{"formula": "amorphous SiO2 with 4.1 OH per nm²", "case": "band of the symmetric C-H stretch of CH2 bonded to two C (mixed with the symmetric C-H stretch of CH3 bonded to C; one mode per cell) at the reacting site before the step O-H* + O-Si(nPr)Cl2* → (O)2Si(nPr)Cl* + HCl (earlier: Si(nPr)Cl3 binds at O-H and loses Cl as HCl), 1.5 nm² cell", "xc": "rev-vdW-DF2", "remark": "not checked against measurements; one small patch, and a learned potential made the glass", "infrared intensity per cell for polarization perpendicular to the surface [km/mol]": 0.6}